DFT results

Crystal, Symmetry, Theory, Poisson's ratio (Hill average), Longitudinal speed of sound in a polycrystal [km/s], Transverse speed of sound in a polycrystal [km/s], Elastic Debye temperature [K]
CoCrVTa, I4/mmm, DFT (PBEsol), 0.359, 5.272, 2.471, 352.6